DFT results

## CuPt-ordered AlGaAs₂
HSE06@PBE results
calculated energy band gap: 1.61 eV